Simulation summary

alpha-alumina, C replacing Al neighboring La replacing Al (CAl–LaAl), charge +1, C1 symmetry, atom: the defect's C, with 3 O as neighbours; r²SCAN; on-site force constant (stiffest axis, with all other atoms held) 70.7 eV/Å²; on-site force constant (middle axis, with all other atoms held) 66.9 eV/Å²; on-site force constant (softest axis, with all other atoms held) 22.8 eV/Å²